DFT results

* delafossite CuAlO2 in R-3m: PBEsol formation energy -2.11 eV/atom
* Co2Si-type Sr2Ge(001) surface: RPBE RPBE ΔE_ads(*C) 3.19 eV
* Cs2Li5Bi2 in P-3m1: r²SCAN+rVV10 mass per unit volume 3.95 g/cm3, formation energy ΔEcp relative to the most competing phases 44 meV per atom, cohesive energy (E_coh) 2.15 eV/atom, DOS at the Fermi level 0.16 per eV per atom
* La3CuAl2O9 in P-3c1: r2SCAN mass per unit volume 6.72 g/cm3, formation energy ΔEcp relative to the most competing phases 35 meV per atom, cohesive energy (E_coh) 6.36 eV/atom
* Ca9CdO10 in C2/m: r2SCAN formation energy ΔEcp relative to the most competing phases 1 meV per atom
* Be2Sn3Se3S3Cl4 in P2/m, (001) surface: r2SCAN surface formation energy 0.01 J m-2
* CeTi2O6 in C2/m: r2SCAN incompressibility 156 GPa
* SnIrI5 in P2_1, substitutional indium impurity at the tin site (InSn): the study of a defect (r²SCAN+rVV10, against HSE06's band edges) formation energy of the defect with the Fermi level at mid-gap, under growth conditions that favour it 0.80 eV